Computed values

Task: estimate the r²SCAN+rVV10 result for a free-standing 2D crystal of Sn$_{3}$Se$_{5}$S (strained +3% along both in-plane axes) (remark: doubtful).
Answer: ionization energy 6.60 eV

Q: What does GGA-PBEsol give for a sheet of W2Se3Te (remark: doubtful)?
A: The ionization energy is 4.84 eV.

Q: What does GGA-PBEsol give for a free-standing 2D crystal of Sb$_{4}$Se$_{3}$Te$_{3}$ (uniaxially strained by +2.25% along a shortest lattice vector)?
A: The ionization energy is 5.31 eV.

Task: estimate the GGA-PBEsol result for a free-standing 2D crystal of indium monotelluride (InTe).
Answer: ionization energy 5.48 eV

Q: What does r²SCAN+rVV10 give for a free-standing 2D crystal of GeBiSbS$_{4}$ (strained +1% along both in-plane axes) (remark: doubtful)?
A: The ionization energy is 5.92 eV.

Q: What does HSEsol give for a sheet of TiSnF8 (+2% biaxial strain in its plane)?
A: The ionization energy is 12.48 eV.

Task: estimate the GGA-PBE result for a sheet of Sb2SeTe2 (+1% biaxial strain in its plane) (remark: doubtful).
Answer: ionization energy 5.61 eV

Q: What does r²SCAN+D4 give for a free-standing 2D crystal of indium monoselenide (InSe) (strained -0.5% along both in-plane axes)?
A: The ionization energy is 6.26 eV.